| compound | space group | system | method | remark | principal ⁷³Ge hyperfine value (smallest in size) [MHz] | principal ⁷³Ge hyperfine value (middle in size) [MHz] | principal ⁷³Ge hyperfine value (largest in size) [MHz] |
|---|---|---|---|---|---|---|---|
| zinc-blende SiGe | F-43m | C on Si's site next to interstitial H, an ordered alloy, charge 0, spin 1/2, about C3v symmetry, nucleus: Ge with 1 H at 2.16 Å and 3 Si at 2.35 Å, with the most spin | hybrid DFT (HSE06) | the isotropic part lacks core polarization | -18.9 | -18.9 | -100 |